Calculated properties

Task: estimate the GLLB-SC result for ordered Ga0.5Al0.5Sb in R3m.
Answer: directional harmonic mean hole mass ⟨1/m_h*⟩⁻¹ 0.107 m_0

Task: estimate the GGA-PBE result for tetragonal potassium hexabromostannate(IV) (uniaxially strained by -1% along [100]).
Answer: c 11.26 angstrom, ρ 3.531 g/cc, average nearest-neighbour interatomic distance 2.842 angstrom, min. K–1NN distance 3.504 angstrom, d_max from K to its first coordination shell 3.782 angstrom and mean lateral strain ε_lat 0.267 %
When unstrained K2SnBr6 (phase not stated) is measured, the density is 3.783 g/cm³.

Q: What does GGA-PBE give for niobium tungsten titanium oxide (NbWTi2O8) in Imm2?
A: The heat of formation is -2.6 eV/atom.

Task: estimate the rSCAN result for γ-phosphorus(V) nitride (-3.6% (001) biaxial strain).
Answer: directional harmonic mean hole mass ⟨1/m_h*⟩⁻¹ 0.986 m_0, energy relative to the unstrained structure 50.11 meV/atom and average in-plane normal stress (+ tensile, − compressive) -25.04 GPa

Task: estimate the GGA-PBEsol result for Sn2GeSi in P-4m2 (remark: doubtful).
Answer: single-crystal elastic constant C44 37.43 GPa, Poisson's ratio from the Hill-averaged bulk and shear moduli 0.277, Vickers hardness H_V from an empirical formula 4.528 GPa, longitudinal acoustic velocity (polycrystalline average) 4.382 km/s, transverse sound velocity v_t of the polycrystalline aggregate 2.434 km/s and elastic Debye temperature θ_D 266.6 K

Q: What does GGA-PBE give for platinum mercury phosphide (Pt5HgP) in P4/mmm (+3.6% (001) biaxial strain)?
A: The a is 4.113 angstrom, the c is 6.965 angstrom, the ρ is 17.01 g/cc, the average nearest-neighbour interatomic distance is 2.605 angstrom, the min. Pt–1NN distance is 2.484 angstrom and the d_max from Pt to its first coordination shell is 2.931 angstrom.

Task: estimate the Stillinger-Weber (force field) result for ordered Cd0.5Zn0.5S in P3m1 (ordered P3m1 structure with 12% unlike-atom pairs).
Answer: energy relative to the P3m1 ordering with 25% unlike pairs -0.195 meV/atom

Q: What does GGA-PBE give for L12 Cu3Au in Pm-3m (remark: doubtful)?
A: The average v_F is 8.622 10⁵ m/s.